[PBEsol+D3(BJ)] LiN₃(112̄0) surface (R3̄m, #166), t_film = 9.7 Å (remark: doubtful: it includes the strain energy of another functional's geometry): surface energy γ = 0.34 J m⁻²
[PBEsol] LaAg₈Te₆(112̄0) surface (R3̄, #148), t_film = 7.6 Å: density of states N(E) averaged over approximately EF ± 0.2 eV = 0.345 states/eV per atom
[r2SCAN+D3(BJ)] Hf2Ti2S5Se3 (P3m1), V substituting for Hf (site 1 of 2), 1 in 8: lattice constant a = 3.551 angstrom, c = 23.61 angstrom, doped-site bond distance d_avg, averaged over the 6 nearest neighbours = 2.488 angstrom, change in average atomic volume = -1.349 %
[r²SCAN] CrNi14Ga (P4/mmm), neutral Ga-on-Ni antisite (site 3 of 5), 32-atom cell: density of states N(E) averaged over approximately EF ± 0.4 eV = 1.049 states/eV per atom, spin polarization near the Fermi level = -38.53 %, net μ_spin per cell = 19.63 μ_B, highest spin moment of any atom = 2.681 μ_B
[HISS] wurtsalt ZnZrN₂(112̄0) surface, t_film = 6.5 Å: EA = 1.53 eV
[TASK] RbK₂SnSb₃ (Cm, #8): electron band mass = 0.24 mₑ
[PBEsol] Ir₇Rh₂(0001) surface (P3̄1m, #162), t_film = 13.2 Å: density of states N(E) averaged over approximately EF ± 0.2 eV = 1.196 states/eV per atom
[r²SCAN] Pd₂CuAl₃(101) surface (P4/mmm, #123), t_film = 8.6 Å: calculated bandgap = 0.00 eV
[HSEsol] Mo₅CuAl₂ (P4̄m2, #115): density of states N(E) averaged over approximately EF ± 0.4 eV = 0.432 states/eV per atom
[DD-RSH-CAM] K₂CdPbO₄ (P2/m, #10), neutral Pb vacancy, cell size N_atoms = 32: calculated energy gap between occupied and unoccupied states = 0.779 eV, net μ_spin per cell = 4 μ_B, highest spin moment of any atom = 0.906 μ_B
[r²SCAN] RuAl2 (I4/mmm), Cd substituting for Al, 1 in 32: lattice constant a = 3.130 angstrom, c = 8.485 angstrom, doped-site bond distance d_avg, averaged over the 14 nearest neighbours = 2.845 angstrom, change in average atomic volume = 0.969 %
[SG4] Ti₃Nb₃GeSi₂(101̄0) surface (P6̄2m, #189), t_film = 11.8 Å: density of states N(E) averaged over approximately EF ± 0.2 eV = 0.891 states/eV per atom
[LDA] InGa2AlP4 (Pmm2), neutral P-on-In antisite, 32-atom cell, from the pure elements (remark: doubtful: it includes the strain energy of another functional's geometry): E_f = 2.20 eV
[HSE06] CoAl₆Si₂ (P31m, #157), neutral Si vacancy, 27-atom cell, chemical potentials of the pure elements (remark: doubtful: it includes the strain energy of another functional's geometry): E_f = 1.41 eV
[r²SCAN] Cd₄TeSe₂S (Pm, #6): directionally averaged hole effective mass (harmonic mean) = 0.286 mₑ, energy relative to the composition-weighted average of Cd₂SeS and Cd₂TeSe in their P3m1 forms = 2.994 meV atom⁻¹
[r2SCAN+D3(BJ)-ATM] Ga₄Al₃N₃P₄ (Cm, #8), N-site S (next to 4 Al), on 1 of 9 sublattice sites: substitution energy = -0.17 eV
[r2SCAN+D3(BJ)-ATM] VPd₅As (P4/mmm, #123), Pd-site Zn (11-fold site), on 1 of 20 sublattice sites: density of states N(E) averaged over approximately EF ± 0.4 eV = 0.541 states/eV per atom, spin polarization near the Fermi level = 49.46 %, net μ_spin per cell = 9.363 μ_B, highest spin moment of any atom = 2.173 μ_B
[r2SCAN+rVV10] ZrTi2V2N5 (I4/mmm): formation energy = -1.64 eV atom⁻¹
[HSE06] Pt5Ge2 (C2/c): density of states N(E) averaged over approximately EF ± 0.4 eV = 0.369 states/eV per atom
[r2SCAN+rVV10] L12 AuCu₃, Au-site Pb, on 1 of 8 sublattice sites (remark: doubtful: it includes the strain energy of another functional's geometry): substitution energy = 1.29 eV
[BEEF-vdW] MgSc₂InN (P4/mmm, #123), neutral Sc-on-Mg antisite defect, cell size N_atoms = 30: density of states N(E) averaged over approximately EF ± 0.4 eV = 0.291 states/eV per atom
[r2SCAN+rVV10] ordered MoS₀.₅Te₁.₅ (Pmn2₁, #31), 2D slab, 2-layer slab (remark: doubtful): VBM depth below vacuum = 4.48 eV
[PBEsol] InAlBP₃ (Cm, #8): bulk modulus K = 94 GPa
[HSE06] Magnéli phase Ti6O11 (P-1) (remark: doubtful: it includes the strain energy of another functional's geometry): formation energy = -3.16 eV atom⁻¹ [experimental value: formation enthalpy -5248.1 kJ/mol, or -3.1996 eV/atom (298 K)]
[LDA] marcasite FeS₂: calculated bandgap = 0.74 eV
[PBEsol] BaGa₄Al₃ (P4/mmm, #123), Al-site Sn (8-fold site), on 1 of 12 sublattice sites: density of states N(E) averaged over approximately EF ± 0.4 eV = 0.294 states/eV per atom
[PBEsol] RhPt4, (110) film, about 9 Å thick ({210} on the underlying cubic axes), with Co for the outermost Pt: vacuum work function = 4.81 eV
[r²SCAN] Y₃Ge₄ (Cmcm, #63): mean atomic volume = 22.1 Å³ per atom
[HSE06] Sr₈ZnAg (Cmmm, #65): formation energy = -0.06 eV atom⁻¹
[PBEsol] ScInMnSe₃ (Cmcm, #63), In-site Hg, on 1 of 6 sublattice sites (remark: not the ground state): density of states N(E) averaged over approximately EF ± 0.4 eV = 0.312 states/eV per atom, spin polarization near the Fermi level = -21.45 %, net μ_spin per cell = 27.49 μ_B, highest spin moment of any atom = 3.819 μ_B
[r²SCAN] Ni₅Al(001) surface (Pmmn, #59), t_film = 9.9 Å: calculated bandgap = 0.00 eV
[r²SCAN] SrCa6Mg2 (P4/mmm), neutral Sr vacancy, 36-atom cell, from the pure elements (remark: doubtful): E_f = 2.16 eV